compound	space group	theory	remark	result
Gd3Ga5O12 garnet	-	r2SCAN	the magnetic order is undecided	magnetic moment per atom 0.0 μB/atom
Sr2Au3As	Imm2, No. 44	r2SCAN+rVV10	-	bulk modulus K 65 GPa